Calculated properties

With DD-RSH-CAM, we obtain for Sn on In's site in Ba2BiInS5 (Cmc21) (remark: further charges may be stable) a transition level above valence band (+1/-1) of 1.94 eV and a transition level below conduction band (+1/-1) of 0.67 eV.
With HSE06, we obtain for the (001) surface of CaMgGe2O6 (C2/c) (ending in 2 O over O, from the bulk band edges) an ionization energy of 7.29 eV.
With r2SCAN with HSE06 band edges, we obtain for vanadium at the tin position in kesterite SnZnCu2S4 (in the growth that favours it most) a formation energy with Fermi level in mid gap of 1.09 eV.
Calculations on the (010) surface of GeAs2O7 (P-1) (ending in half a plane of Ge over O) with r²SCAN yield a filled surface states above valence top of 1.07 eV and a tensile surface stress averaged over directions of -1.1 N/m.